When the (111) face of cubic ZrAl3 (sites: 1) is calculated with RPA, on RPBE's structures, the adsorption energy ΔE_ads of F at the random-phase approximation (RPA) level is -1.06 eV.